Calculated properties

Formula	Case	Theory	Remark	Kinetic energy left in the outward centre-of-mass motion of HfClO$_2$ once free of the surface, estimated for a recoil of 19.76 eV [eV]
chlorine-modified monoclinic HfO$_2$(-111) (formerly bare, O substituted by 2 Cl, 0.8 per nm²)	recoil ejection of HfCl from the surface, outward-normal kick to the whole HfCl group incl. shared ligands, 6 Hf-O and 1 Cl-Hf bonds to the surface, Hf 2.45 Å below the highest atom, 1.31 nm² cell, 0 K	r²SCAN molecular dynamics	not checked against measurements; it probably comes clear as an ion, and the cost of making it neutral is counted	0.51